At the DD-r2SCAN level, Se at the C position (SeC) in 4H-SiC (P6<sub>3</sub>mc) (C_h site, net magnetic moment 1 μB when the charge is +1 and 0 μB when it is 0) shows an offset ΔQ of the potential energy curve minima for charge states +1 and 0 of 1.11 amu^½ Å and a largest single-atom relaxation between charge states +1 and 0 of 0.15 Å.